| compound | symmetry | method | remark | bulk over shear modulus | longitudinal sound speed [km/s] | transverse sound speed [km/s] | mean sound speed [km/s] | Debye temperature [K] | minimum lattice thermal conductivity [W/(m K)] |
|---|---|---|---|---|---|---|---|---|---|
| YRh3Ge2 | P6/mmm | r2SCAN | metallic, and in good metals electrons carry most of the heat | 1.83 | 5.79 | 3.25 | 3.62 | 421 | 1.0 |
| FeNbTa | Ima2 | r2SCAN | metallic, and in good metals electrons carry most of the heat | 3.28 | 4.86 | 2.26 | 2.55 | 302 | 0.83 |
| Ge4La3Rh2 | C2/m | r2SCAN | metallic, and in good metals electrons carry most of the heat | 2.61 | 4.22 | 2.13 | 2.38 | 250 | 0.58 |
| C2TaY2 | C2/c | r2SCAN | metallic, and in good metals electrons carry most of the heat | 1.38 | 5.76 | 3.49 | 3.86 | 444 | 1.1 |
| BaInZn | P63/mmc | r2SCAN | metallic, and in good metals electrons carry most of the heat | 1.64 | 3.19 | 1.85 | 2.05 | 195 | 0.39 |
| CaGeSe2 | P4/mmm | r2SCAN | - | 1.60 | 4.75 | 2.78 | 3.08 | 316 | 0.68 |
| NaSCN·2H2O | P-1 | r²SCAN+rVV10 | - | 2.77 | 4.18 | 2.06 | 2.32 | 299 | 0.87 |
| CrSbS4 | C2/m | r²SCAN+rVV10 | - | 1.51 | 4.31 | 2.56 | 2.83 | 305 | 0.69 |
| Cu3MgSn4Sr2 | P-4m2 | r2SCAN | metallic, and in good metals electrons carry most of the heat | 2.03 | 3.98 | 2.17 | 2.42 | 252 | 0.57 |
| GaRuSbO6 | P42nm | r2SCAN | - | 1.99 | 7.60 | 4.17 | 4.65 | 628 | 1.8 |
| Au2Ga2Mg2Sr | R-3m | r2SCAN | metallic, and in good metals electrons carry most of the heat | 2.01 | 3.78 | 2.07 | 2.30 | 245 | 0.56 |
| Ca2FeO6W | P1 | r²SCAN+U | - | 2.82 | 5.64 | 2.77 | 3.11 | 404 | 1.2 |
| Fe2Hf3Zr2 | C2/m | r2SCAN | metallic, and in good metals electrons carry most of the heat | 2.40 | 4.10 | 2.12 | 2.37 | 264 | 0.65 |
| Cl6KLiTc | P-31c | r²SCAN+rVV10 | - | 2.22 | 3.41 | 1.81 | 2.02 | 202 | 0.44 |
| stannous fluoroborate | C2/m | r²SCAN+rVV10 | - | 3.52 | 4.07 | 1.85 | 2.08 | 274 | 0.84 |
| MnNi2W | I4/mmm | r2SCAN | metallic, and in good metals electrons carry most of the heat | 2.09 | 5.43 | 2.93 | 3.27 | 424 | 1.2 |
| B6Nb2Ti2V | Cmmm | r2SCAN | metallic, and in good metals electrons carry most of the heat | 1.19 | 9.54 | 6.00 | 6.61 | 910 | 2.6 |
| Al6LaPt | P4/mmm | r2SCAN | metallic, and in good metals electrons carry most of the heat | 1.68 | 5.71 | 3.29 | 3.65 | 404 | 0.94 |
| CsO6Po2 | Fd-3m | r2SCAN | metallic, and in good metals electrons carry most of the heat | 1.54 | 5.04 | 2.97 | 3.29 | 373 | 0.89 |
| F2GeO4V2 | Pnma | r²SCAN+U | - | 1.86 | 6.74 | 3.77 | 4.20 | 554 | 1.6 |
| LaOSbZn | P4/nmm | r2SCAN | - | 2.42 | 3.93 | 2.03 | 2.27 | 244 | 0.58 |
| Sr4AuGa3 | Pmm2 | r2SCAN | metallic, and in good metals electrons carry most of the heat | 2.20 | 3.27 | 1.74 | 1.95 | 185 | 0.38 |
| Ba2O5Zr2 | P4/mmm | r2SCAN | metallic, and in good metals electrons carry most of the heat | 1.48 | 6.06 | 3.61 | 4.00 | 470 | 1.1 |
| MnPt12Zn3 | P4/mmm | r2SCAN | metallic, and in good metals electrons carry most of the heat | 2.91 | 4.33 | 2.10 | 2.36 | 286 | 0.79 |
| Ba2CuGa3 | Pmm2 | r2SCAN | metallic, and in good metals electrons carry most of the heat | 2.05 | 3.53 | 1.92 | 2.14 | 210 | 0.45 |
| Ba6Sc2W3O18 | R-3m | r2SCAN | - | 1.83 | 5.52 | 3.11 | 3.46 | 426 | 1.1 |
| Al4DyNi | Cmcm | r2SCAN | metallic, and in good metals electrons carry most of the heat | 1.52 | 5.95 | 3.52 | 3.90 | 452 | 1.1 |
| InPbRh3S2 | R-3m | r2SCAN | metallic, and in good metals electrons carry most of the heat | 1.96 | 4.43 | 2.44 | 2.72 | 307 | 0.74 |
| CuHf3O | Cmcm | r2SCAN | metallic, and in good metals electrons carry most of the heat | 2.05 | 4.65 | 2.53 | 2.82 | 335 | 0.86 |
| Ga2PdRhSr | I-4m2 | r2SCAN | metallic, and in good metals electrons carry most of the heat | 1.89 | 4.23 | 2.36 | 2.62 | 290 | 0.69 |
| K2Na2Eu4Ta2O13 | C2/c | r2SCAN | - | 1.97 | 4.87 | 2.68 | 2.99 | 362 | 0.94 |
| CaAuF5 | P-1 | r2SCAN | - | 1.86 | 2.89 | 1.62 | 1.80 | 209 | 0.52 |